{"compound": "CuSc3", "space_group": "Pnma", "system": "point defect Li(Cu), substituted fraction x = 1/8", "method": "r²SCAN", "substitutional energy [eV]": 1.3}
{"compound": "AuC2SiTa4", "space_group": "P-6m2", "system": "point defect Cd(Au), substituted fraction x = 1/4", "method": "MACE-MPA-0 (machine-learned potential)", "substitutional energy [eV]": 0.5}
{"compound": "L12 Ir3Ta", "system": "point defect Zr(Ta), substituted fraction x = 1/8", "method": "r²SCAN", "substitutional energy [eV]": -0.5}
{"compound": "K2TcF6", "space_group": "P-3", "system": "Ba substituting for K, 1 in 6", "method": "GGA-PBEsol", "substitutional energy [eV]": -2.7}
{"compound": "Ti3Pt", "space_group": "Pm-3n", "system": "Ge substituting for Ti, 1 in 24", "method": "r2SCAN+SOC", "remark": "doubtful: it includes the strain energy of another functional's geometry", "substitutional energy [eV]": -0.1}
{"compound": "Mg3Nb6O11", "space_group": "P-3m1", "system": "point defect Ba(Mg) (6-fold site), substituted fraction x = 1/6", "method": "MACE-MPA-0 (machine-learned potential)", "substitutional energy [eV]": 2.6}
{"compound": "As3Ga7P3Sb", "space_group": "R3m", "system": "point defect Sn(Ga) (site 5 of 7), substituted fraction x = 1/21", "method": "MACE-MPA-0 (machine-learned potential)", "substitutional energy [eV]": 0.9}
{"compound": "ordered Cd0.2Zn0.8O", "space_group": "I-4m2", "system": "point defect Ga(Cd), substituted fraction x = 1/5", "method": "GGA-PBEsol", "substitutional energy [eV]": -1.8}